Calculated properties

At the r2SCAN level, La6Cu5Au (space group Immm) shows an interband part of Im ε(ω) at a photon energy of 0.5 eV of 36, an interband part of Im ε(ω) at a photon energy of 0.75 eV of 25, an interband part of Im ε(ω) at a photon energy of 1 eV of 20, an interband part of Im ε(ω) at a photon energy of 1.25 eV of 16, an interband part of Im ε(ω) at a photon energy of 1.5 eV of 14 and an interband part of Im ε(ω) at a photon energy of 2 eV of 15.
According to r2SCAN, NiCuSi (space group P21/m) has an average net Bader charge per Ni atom of -0.32 e, an average net Bader charge per Cu atom of 0.00 e and an average net Bader charge per Si atom of 0.32 e.
At the r2SCAN level, HfFe4B2 (space group P42/mnm) shows a Hf 5d orbital occupancy per atom of 3.1, a band center ε_5d − EF of occupied Hf states of -3.00 eV, a Fe 3d orbital occupancy per atom of 6.7, a band center ε_3d − EF of occupied Fe states of -2.75 eV, a B 2p orbital occupancy per atom of 2.8 and a band center ε_2p − EF of occupied B states of -3.90 eV.
According to r2SCAN, CaRh6Ge3Sb (space group P-6m2) has a g(EF) of 0.32 per eV per atom.
According to r2SCAN, Hf2TiRh (space group P4/mmm) has an ε1 at 633 nm of -7.0 and an ε″(633 nm) of 18.
According to r2SCAN, Y6CuZn5 (space group Cmmm) has an ε1 at 633 nm of 1.8 and an ε″(633 nm) of 16.
According to r2SCAN, Ca2RhPd (space group P4/mmm) has a reflectivity at 450 nm of 53 %, a reflectivity at 550 nm of 61 %, a reflectivity at 633 nm of 66 % and a reflectivity at 650 nm of 66 %.
According to r2SCAN, La2PdSn8 (space group P4/mmm) has a bandgap calculated with spin–orbit coupling (SOC) of 0.00 eV.